Computed values

Task: estimate the r2SCAN result for Ga3 Mg2 Rh2 (C2/m, No. 12).
Answer: mean distance from the Rh site to its 10 nearest neighbours 2.683 Å